crystal	symmetry	case	theory	remark	result
α-Al2O3	-	gallium substituting for aluminum next to a hydrogen interstitial, defect charge -1, C3 point symmetry	PBEsol at r2SCAN's lattice	-	H-Ga bond distance at the defect site 1.586 angstrom
CuAu-I ordered In0.5Ga0.5As	No. 115	missing arsenic atom next to a hydrogen interstitial, layer-by-layer In/Ga ordering on (001) in place of the nearly random real alloy, charge q = 0, Cs-symmetric	PBEsol at r2SCAN's lattice	the structure may be metastable in r2SCAN	length of the H–Ga bond at the defect center in a supercell of 64 lattice sites with single-k-point sampling 1.591 angstrom